Crystal; Case; Theory; Remark; Quadrupole coupling C_Q of ⁷¹Ga [MHz]; Field-gradient asymmetry η
am-Ga2O3; "Ga atom (with a share of the trapped electrons; neighbours O at 1.91, 1.93 and 2.10 Å; nearest metal Ga at 2.48 Å; 3.69 Å from the defect) at interstitial H (charge -1; as a hydroxyl; nearest metals Ga at 2.4 Å, Ga at 2.7 Å, Ga at 3.6 Å, Ga at 3.7 Å and Ga at 3.7 Å)"; HSE06 on r2SCAN geometries; "such values missed their lab check; a learned potential made the glass; metals trap two of the electrons, and in HSE06 such forms are almost never as stable as charge +1"; -37.0; 0.44
amorphous InGaZnO4 generated with a cooling rate of 3 K/ps; Ga atom (bonded to 5 O at 1.89 to 1.98 Å), quenched structure 7, no defects; r2SCAN; "such values missed their lab check; a learned potential made the glass"; -14.8; 0.68